Calculated properties

At the DFT (r2SCAN) level, AuCaAs in P-6m2 (+2.4% strain applied along the [1-100] axis) shows a 589 nm reflectivity of 41.44 %, a n at 589 nm of 3.915, an extinction coefficient at 589 nm of 1.607, a n at 193 nm of 1.645 and an extinction coefficient at 193 nm of 1.454.
According to EV93, C14H12N2Te4 in P-1 (at 2 GPa) has a density of states N(E) averaged over approximately EF ± 0.4 eV of 0.098 states/eV per atom.
At the DFT (r2SCAN) level, GaInB2As4 in P1 (remark: doubtful) shows an electron effective mass m* of 0.15 mₑ.
At the DFT (LDA) level, FeAlCa6O2 in Fm-3m (remark: doubtful: it includes the strain energy of another functional's geometry) shows a formation enthalpy of -1.23 eV/atom.
According to DFT (r2SCAN), ScAg5 in C2/m (+2% biaxial strain in the (010) plane) has a first-shell Ag bond distance (max.) of 3.097 Å and an ε⊥ (normal to the (010) plane) of -3.097 %.
At the HISS level, SnSeTe in Immm (under 4.5 GPa pressure) shows a computed electronic band gap of 0.00 eV.
According to DFT (r2SCAN), SrPb2SnTe3S in Pm has a volume of 33.7 Å3/atom.
At the AK13 level, AlCuSiTe4 in I-4 (-3% isotropic strain within the (001) plane) shows a computed lowest direct bandgap of 1.902 eV.